DFT results

We ran HISS on a regular O atom (as a self-trapping site) near the interface of amorphous Al2O3 on amorphous InGaZn4O7 (3.0 Å into the amorphous Al2O3 from interface 1, at a site bonded to 2 Al) (remark: one site in one model; shallow levels aren't counted) and found that its stable defect charge at EF − EV = 0, with EV that of a-InGaZn4O7 is 1 e and its equilibrium defect charge in the n-type limit, EF = EC of amorphous InGaZn4O7 is 0.00 e.